Q: What does r2SCAN give for WB3(01-11) (P-3m1)?
A: The surface energy is 3.34 J/m².